Simulation summary

At the HISS+SOC level, La$_{2}$Se$_{3}$S in Imm2 (remark: doubtful: it includes the strain energy of another functional's geometry) shows an excess enthalpy over a mechanical mixture of Immm LaSe$_{2}$ and Immm LaS$_{2}$ of 30.96 meV atom⁻¹.